Computed values

Compound & Space group & Method & Lowest direct exciton binding energy [eV] & E_opt (first bright exciton) [eV] & BSE refractive index at 589 nm \\
\hline
cubic YOH & F-43m & HSE06+BSE & 0.455 & 5.024 & 2.312 \\